At the HSE06 on r2SCAN geometries level, an O atom (bonded to 1 Ga and 2 Zn; 3.45 Å from the defect) at interstitial H (charge +1; as a hydroxyl; nearest metals Zn at 2.4 Å, Zn at 2.4 Å, Ga at 2.7 Å, In at 2.9 Å and Zn at 3.4 Å) in amorphous InGaZnO4 of low density (4.75 g/cm³) (remark: such values missed their lab check; a learned potential made the glass) shows a nuclear quadrupole coupling constant C_Q of ¹⁷O of 4.93 MHz.